Calculated properties

| Crystal | Method | Remark | Valence band offset (film relative to the substrate) [eV] | Conduction band offset (film relative to the substrate) [eV] |
|---|---|---|---|---|
| orthorhombic RuP$_2$(010) covered by chalcopyrite AgGaTe$_2$(101) | r2SCAN+rVV10 with HSE06 band edges | - | 0.66 | 0.68 |
| orthorhombic Si$_2$CN$_4$(100) covered by SiO$_2$(100) [P4$_1$2$_1$2] | r2SCAN+rVV10 with HSE06 band edges | - | -1.62 | 0.16 |
| rhombohedral AgInO$_2$(11$\bar{2}$0) covered by tetragonal Dy$_2$O$_2$Te(101) | r2SCAN+rVV10 with HSE06 band edges | 4f levels left out | 1.18 | 1.23 |
| bixbyite Gd$_2$O$_3$(110) covered by wolframite-type InNbO$_4$(110) | r2SCAN+rVV10 with HSE06 band edges | 4f levels left out | -0.45 | -0.98 |
| InSe(0001) [P6$_3$/mmc] covered by orthorhombic ScAlN$_2$(010) [wurtzite (10-10)] | r2SCAN+rVV10 with HSE06 band edges | - | 0.39 | 3.48 |
| B3 AlSb(110) covered by bixbyite Lu$_2$O$_3$(110) | r2SCAN+rVV10 with HSE06 band edges | - | -3.29 | 0.87 |
| tetragonal ZnSnP$_2$(110) covered by tetragonal AlInP$_2$(100) [zincblende (110)] | r2SCAN+rVV10 | not checked against measurements | -0.30 | 0.21 |
| cubic CdF$_2$(111) covered by rhombohedral Ba$_3$Nb$_2$O$_8$(0001) | r2SCAN+rVV10 with HSE06 band edges | - | 1.75 | 2.72 |